Simulation summary

We ran HSE06 hybrid DFT on missing O atom with 2 F atoms added, near the boundary of amorphous HfO2 on amorphous InGaZn4O7 (1.8 Å from interface 1 on the amorphous HfO2 side) (remark: one site in one model; the defect moves or rebonds away from this site; a lower structure may be missing; not checked against measurements) and found that its passivation reaction energy referenced to F2 molecules, with the Fermi level at mid-gap of amorphous InGaZn4O7 (negative = exothermic) is -3.99 eV and its passivation reaction energy ΔE (reactants 2 HF, product H2, negative if exothermic), E_F at amorphous InGaZn4O7 midgap is 1.82 eV.